Computed values

1. Mg4SSe3(11-20) (P-6m2, No. 187), slab thickness = 4.5 Å: DFT-LDA (remark: doubtful: it includes the strain energy of another functional's geometry) surface energy γ 0.53 J m⁻²
2. Ga2AlP2As (P3m1, No. 156): SevenNet-0 (machine-learned potential) Hill-averaged shear modulus G_H 31.08 GPa, VRH Young's modulus 81.79 GPa, elastic constant C11 116.5 GPa, elastic constant C12 52.67 GPa, elastic constant C13 48.83 GPa, elastic constant C33 133.4 GPa